{"formula": "Sr5SnSe6", "sg": "C2/m, #12", "case": "(0 1 0) facet, 6.5 Å slab", "xc": "LDA", "remark": "doubtful: it includes the strain energy of another functional's geometry", "surface energy [J m⁻²]": 0.99}